the gas-phase reaction WF6(AsH3) → WF6 + AsH3 / PBE0-D3(BJ) (remark: a ligand is only loosely held) / r(W-As), leaving ligand, reactant geometry 4.603 angstrom / total Mayer-Wiberg bond order to the leaving ligand 0.00 / q_Bader(LG), reactant (LG = leaving group) 0.01 e / vertical bond dissociation energy, electronic energy only 6 kJ/mol